single Sr adatom on freestanding single-layer h-BN with an B-centred tetravacancy (central B and its three neighbours removed) (at the transition state for passing through) was studied in r²SCAN+rVV10, where its energy required to deform the sheet equals 0.77 eV.
Interstitial O next to interstitial O in m-ZrO2 (charge +2, atom: Zr with 8 O at 2.08 to 2.35 Å, 2.2 Å from the defect) was studied in r²SCAN ΔSCF (remark: such values missed their lab check, which had only other elements), where its Zr 3d core-level shift relative to the perfect crystal equals 0.61 eV, its initial-state component of the zirconium 3d XPS chemical shift, referenced to the defect-free host equals 0.65 eV and its screening contribution to the Zr 3d binding-energy shift with respect to the pristine crystal equals -0.04 eV.
An Al substitutional on Si next to a C substitutional on Si in alpha-quartz SiO2 (charge 0, spin 1/2, about C1 symmetry, nucleus: Si with 4 O at 1.60 to 1.66 Å, 1.66 Å from the atom with the most spin) was studied in DD-PBE0 on HSE06 geometries (remark: the isotropic part lacks core polarization), where its ²⁹Si a_iso equals 39.4 MHz and its anisotropic ²⁹Si hyperfine constant b (A∥ = a + 2b) equals -0.63 MHz.
the bond scission of adsorbed SiH3SiH2 that gives SiH3* and SiH2* on Si-terminated WSi2(112) with the tetragonal crystal structure was studied in harmonic transition-state theory on rev-vdW-DF2 (remark: this method missed its lab check on barriers; no saddle, as the path falls straight to the products), where its log10(kf/s⁻¹) at 200 °C equals 8.0, its log10(kf/s⁻¹) at 300 °C equals 8.7, its log10(kf/s⁻¹) at 400 °C equals 9.2 and its 300 °C reverse rate constant per site at unit coverages, log10(k/s⁻¹) equals 4.1.
Within r²SCAN + Boltzmann transport with a constant mean free path, monoclinic Rh2Al9 (P21/c) (r2SCAN structure, axes a < b < c) (remark: this method missed its lab check) is found to have a Hall carrier concentration nH at 295 K (from the magnitude of the mean RH) of 1.35 ×10²² cm⁻³ and a Hall mobility μH at 295 K per nanometer of mean free path of 1.81 cm²/(V s).
Within rev-vdW-DF2, an ordered monolayer of the carboxylic acid C9H18O2 (R-COOH → RCOO* + ½ H2, R = octyl) on bare (111)-oriented gold surface (3.92 molecules per nm², 2 per cell) (remark: without the herringbone reconstruction) is found to have a number of gauche dihedrals in the tail chains of 0 per cell, an average number of bonds to the surface of 2 per molecule and an average O(molecule)–Au(surface) bond distance of 2.25 Å.
Within r²SCAN+rVV10, a free-standing (001) film of 6 cation layers cut from polar orthorhombic (Pca21) HfO2 (polar axis c, 1×2 cell, with 2 × (OH⁻ added on the positive face and H⁺ added on the negative face), doped with 2 Al for Hf and 1 O vacancy per 52 Å² cell, dopants in the middle layers) (remark: not checked against measurements; the doped film is only metastable) is found to have a mean effective coordination number (ECoN) of Al of 4.4, a mean distance from Al to its bonded neighbours of 1.820 Å, an average Bader effective charge of Al of 2.50 e, a distance between the two closest Al atoms of 3.19 Å, a distance from the O vacancy to the nearest Al atom of 3.41 Å and an average change in the vectors between bonded atoms far from any dopant of 0.15 Å.
Within r²SCAN+rVV10, a freestanding Hf0.5Zr0.5O2 membrane with (001) faces and 6 cation layers, derived from the polar oIII polymorph (Pca2_1) (polar axis c, Hf and Zr in alternate planes, at +1.5% biaxial strain, bare, faces named by its polarization as cut) (remark: not checked against measurements; the film left that phase as it relaxed, and what it became depends on the search; the k-mesh can miss a band edge) is found to have an ionization energy at the positive polar face of 7.59 eV, an IP on the negative side of the polarization of 7.59 eV, an electron affinity (EA) on the face with positive polarisation charge of 3.55 eV, an electron affinity (negative polarization face) of 3.55 eV and a calculated bandgap (counting any surface states) of 4.05 eV.
Within ωB97M(2) with measured sublimation enthalpies, MoO2I2 (g) + 3 H2 (g) = Mo (s) + 2 H2O (g) + 2 HI (g) (remark: the same calculation in ωB97M-V missed its lab check) is found to have a heat of reaction at 298 K (ΔH) of -0.01 eV.
Within HISS, a Mo substitutional on Hf in monoclinic HfO2 (P21/c) (net spin 2 μB at charge 0 and 3 μB at charge -1) (remark: the host also self-traps holes; from an extrapolated curve; such barriers missed their lab check, and real ones can be far lower) is found to have a classical hole-capture energy barrier from the crossing of the configuration-coordinate curves, initial charge -1 of 2.26 eV.
Within r²SCAN+rVV10, SrHfO3 crystallized in a perovskite lattice ((110) film at 0% biaxial strain, space group P-1) (remark: not checked against measurements) is found to have an effective coordination number of Hf of 6, a maximum Hf displacement from the ideal position of 0.00 Å and a maximum O displacement from the ideal position of 0.41 Å.
the polar Pca2₁ phase of HfO2 with 6.25 cat.% Y and compensating vacancies on 1.56% of O sites ((001) film at -3% biaxial strain, one quasi-random Hf30Y2O63 cell, single domain, axis 1 the long one and 3 along the polarization as counted from fluorite) was studied in LDA (remark: not checked against measurements; functionals disagree widely), where its effective piezoelectric coefficient d33,f of a clamped film along the film normal equals -1.58 pm/V.